compound; system; method; remark; binding energy to the surface (negative if bound) [eV]
CF3COOH/Si(100)-p(2×2), clean surface with buckled dimers; non-dissociative adsorption, θ = 0.85 nm⁻²; HSE06-D3//r2SCAN+rVV10; "the same calculation in r2SCAN+rVV10 missed its lab check; at best metastable, as a reacted form is lower in r2SCAN+rVV10"; -1.93
trisilylamine adsorbed on bare Mo(110); non-dissociative adsorption, θ = 0.89 nm⁻²; r2SCAN+rVV10; "this method missed its lab check; partly dissociated, with a bond stretched by over 18%; at best metastable, as a reacted form is lower in r2SCAN+rVV10"; -5.99
aniline adsorbed on bare anatase TiO2(101); non-dissociative adsorption, θ = 0.86 nm⁻²; rev-vdW-DF2//r2SCAN+rVV10; -; -1.26
O3 adsorbed on amorphous Si3N4 with 4.3 NH2 and 4.3 NH per nm²; non-dissociative adsorption, θ = 0.86 nm⁻²; RPBE-D3//r2SCAN+rVV10; "not checked against measurements; one small patch, and a learned potential made the glass; the surface is metastable, as it has a lower form; at best metastable, as a reacted form is lower in r2SCAN+rVV10"; -0.85
HfCp(NMe2)3 adsorbed on bare Cu(111); non-dissociative adsorption, θ = 0.67 nm⁻²; r2SCAN+rVV10; this method missed its lab check; -1.52
iPrOH adsorbed on bare α-quartz SiO2(0001), closed by siloxane bridges; non-dissociative adsorption, θ = 0.70 nm⁻²; r2SCAN+rVV10; not checked against measurements; -0.33
TiCl4 adsorbed on 4H-SiC(000-1), with one H on each top C atom; coverage 1.02 per nm², intact; RPBE-D3//r2SCAN+rVV10; "not checked against measurements; the gap nearly closes, so it's sensitive to the cell and method"; -0.50
W(CO)6 on an a-HfO2 surface with an OH density of 6.7 nm⁻²; non-dissociative adsorption, θ = 0.84 nm⁻²; r2SCAN+rVV10; "not checked against measurements; one small patch, and a learned potential made the glass"; -0.76